AsGa, tantalum at an interstitial site (Ta_{i}), charge +1, spin 1, about C3v symmetry, nucleus: Ta with 4 Ga at 2.52 to 2.70 Å and 6 As at 2.83 to 2.89 Å, part of the defect and with the most spin / r²SCAN on HSE06 geometries / atomic spin population (Voronoi partitioning) 1.223 electrons
hydroxylated monoclinic HfO2(-111), with 2.3 terminal OH and 2.3 bridging OH per nm², O atom (in COS; bonded to C, and to Hf of the surface; accepting an H bond from O) of reacted COS (turned into CHO2S (with OH from the slab, on Hf)), coverage 0.76 per nm² / PBEsol ΔSCF on r²SCAN+rVV10 geometries (remark: its lab check passed, but had no case like this; other products may be lower) / E_B(O 1s) (adsorbate-free surface E_vac = 0, calibrated to one experimental line) 537.52 eV / O 1s CLS relative to the substrate component 2.17 eV